Calculated properties

Mo2C in Pbcn, (001) surface, 7.8 Å film / DFT (LDA) / density of states within about 0.2 eV of the Fermi level: 0.774 states/eV per atom
NiCo<sub>2</sub>Si<sub>6</sub> in P-3m1, (11-20) surface plane, film thickness 5.7 Å / DFT-PBEsol / density of states within about 0.2 eV of the Fermi level: 0.531 states/eV per atom
fcc Cu, (110) surface plane, film thickness 3.8 Å / LDA (VWN) (remark: doubtful) / density of states within about 0.2 eV of the Fermi level: 0.313 states/eV per atom
CsCl-type OsZr, (110) surface plane, film thickness 9.3 Å / DFT-r2SCAN / density of states within about 0.2 eV of the Fermi level: 0.703 states/eV per atom
ZrTiSi2 in Pmn21 / PW91 / density of states within about 0.2 eV of the Fermi level: 0.301 states/eV per atom
CeNiAs in P63/mmc, (11-20) surface, 6.1 Å film / DFT-PBEsol (remark: doubtful) / density of states within about 0.2 eV of the Fermi level: 2.094 states/eV per atom / spin polarisation near the Fermi level: 71.08 %
epsilon-TaN in P-62m, (10-10) surface plane, film thickness 7.5 Å / DFT-PBEsol (remark: doubtful: the k-mesh, or the interpolation on it, may be too coarse) / density of states within about 0.2 eV of the Fermi level: 0.386 states/eV per atom
CoFe<sub>4</sub> in I4/mmm, (001) surface plane, film thickness 14.1 Å / DFT (LDA) / density of states within about 0.2 eV of the Fermi level: 1.192 states/eV per atom / spin polarisation near the Fermi level: -28.04 % / largest spin moment on one atom: 2.766 μB